Calculations on SiGe (F-43m) with Al on 6.25% of the Ge sites (1.5×10²¹ cm⁻³) (ordered alloy, periodic array of neutral dopants, at the undoped r2SCAN lattice, no spin-orbit coupling) with TASK on r²SCAN geometries (remark: not checked against measurements) yield a Fermi velocity relative to that of the undoped band, corrected for supercell zone folding of 0.98, a spectral weight of the unfolded band at the Fermi surface of 84 %, a fraction of the band's weight on aluminum at the Fermi surface of 4.8 % and a Fermi-surface band character from the original atom on the dopant site, before substitution of 3.8 %.

With DFT (PBEsol), we obtain for the band of the bend of PH bonded to Ga, In and P (the lower in wavenumber of 2 such; one mode per cell) at the reacting site before the step PH3(g) + H* → PH2* + H2(g) (at a surface P atom; with one H on each dimer) on H-covered In0.5Ga0.5P(001)-2×2 (1.3 nm² cell) a harm. freq. of 565 1/cm.

With LAK on r²SCAN geometries, we obtain for the 24 Zn atoms in low-density amorphous InGaZnO4 (5.24 g/cm³) (defect-free, quenched sample 3) (remark: such values missed their lab check; a learned potential made the glass) an all-site mean magnitude of C_Q (eQV_zz/h) for ⁶⁷Zn of 30.0 MHz and a mean abs(C_Q) of ⁶⁷Zn (21 sites, Zn–O CN = 4) of 28.3 MHz.

With transition-state theory on rev-vdW-DF2//r²SCAN+rVV10, we obtain for the reaction OH* + HCOOH → O2CH* + H2O on a-SiO2 with a surface OH coverage of 4.1 per nm² (1.45 nm² cell, gas at 10 Pa) (remark: this method missed its lab check on sticking probabilities; a higher saddle may lie on the way; an unconfirmed saddle; one patch of a glass that a learned potential made; other bonds change too; the slab has a lower form; with estimated vibrations) an Arrhenius activation energy at 250 °C, relative to the adsorbed state of 0.90 eV, a log10 k_fwd (k_fwd in s⁻¹, adsorbed reactant) at 250 °C of 3.2, a base-10 logarithm of the reverse rate coefficient in s⁻¹ at 250 °C of 6.8 and a log10 γ (γ = reaction probability per collision) at 250 °C of -7.0.

Calculations on the gas-phase reaction e + SiFBr2I → SiBr2I + F⁺ + 2e with r²SCAN-D4//ωB97X-D3(BJ) (remark: not checked against measurements) yield a 0 K thermochemical threshold energy of 23.66 eV.

With r²SCAN+rVV10, we obtain for an unsupported 6-cation-layer ZrO2 (001) slab cleaved from the antipolar Pbca phase (indexed on a 10.1 × 5.3 × 5.1 Å cell, at +3% biaxial strain, bare) (remark: not checked against measurements; the k-mesh can miss a band edge) an E_vac − E_VBM averaged over both surfaces of 7.96 eV, an electron affinity referenced to the mean vacuum level of the two surfaces of 3.94 eV and a calculated band gap Eg (counting any surface states) of 4.02 eV.

Calculations on a pair of neutral O and Ta atoms in vacuum (lowest electronic state found, spin-unrestricted) with scalar-relativistic r²SCAN yield a spin-squared expectation value ⟨S²⟩ at 0.5 Å of 0.75, a spin-squared expectation value ⟨S²⟩ at 0.6 Å of 0.76, a spin-squared expectation value ⟨S²⟩ at 0.7 Å of 0.76, a spin-squared expectation value ⟨S²⟩ at 0.8 Å of 1.76, a spin-squared expectation value ⟨S²⟩ at 0.9 Å of 3.76 and a spin-squared expectation value ⟨S²⟩ at 1 Å of 3.76.

With RPBE//r²SCAN+rVV10, we obtain for the reaction Si-H* + SiH3(NiPr2) → Si-SiH3* + HNiPr2 (ligand exchange on a hydrogen-ended surface) on Si0.5Ge0.5(100)-(2×1), with one H on each dimer atom (1.22 nm² cell) (remark: not checked against measurements; a higher saddle may lie on the way; one random arrangement of the alloy) a forward reaction barrier from the adsorbed state of 1.06 eV, a transition state energy with respect to the isolated reactants of 1.46 eV, an Eb,rev from an intermediate state of 1.03 eV and a maximum uphill energy along the full pathway through desorption, from any state to any later one of 1.48 eV.

Calculations on rutile TiO2 with 4 Al for Ti and 2 O vacancies in 16 formula units (lowest arrangement found, stress-free, space group C2/m) with r²SCAN+rVV10 (remark: not checked against measurements) yield an Al-site ECoN of 5.9, a greatest distance of any Al atom from its ideal site of 0.07 Å and a greatest distance of any O atom from its ideal site of 0.18 Å.

Calculations on the reaction 2 As (top layer) → As2(g) + a dimer vacancy (desorption of a group V dimer) at the two atoms of one dimer (bare As and bare As) on clean Ge(001)-2×1 whose outermost atomic layer is As (2.56 nm² cell) with HSE06-D3(BJ)//r²SCAN+rVV10 (remark: not checked against measurements; for the first to leave a perfect terrace; no saddle was found) yield a forward activation energy of 5.69 eV.

With transition-state theory on rev-vdW-DF2//r²SCAN+rVV10 (no better than guessing on published processes), we obtain for the initial uptake of (cyclopentadienyl)tris(dimethylamido)hafnium after the inhibitor methanesulfonic acid (100 Pa; a full layer wherever it stays) on clean Cu(111) vs. amorphous SiO2 with 4.1 OH/nm² (precursor at 10 Pa) (remark: this method missed its lab check on sticking probabilities; first steps on ideal surfaces, not a film's selectivity; one patch of a glass that a learned potential made; the limits are for a further step that takes 1 s or no time; the slab has a lower form; this approach missed its lab check on selectivity; uptake on Cu(111) is rough; uptake on SiO2 is rough) a lower bound on log10 of the ratio of uptake rates, Cu(111) to SiO2, at 150 °C of -1.4 and a maximum log10 ratio of uptake rates, Cu(111) over SiO2, at 150 °C (upper bound) of 11.5.

Calculations on the decomposition of the BN adsorbate to B and N adatoms on molybdenum (110) with r²SCAN+rVV10//rev-vdW-DF2 (remark: not checked against measurements) yield a ΔE_rxn (species adsorbed separately) of 0.40 eV.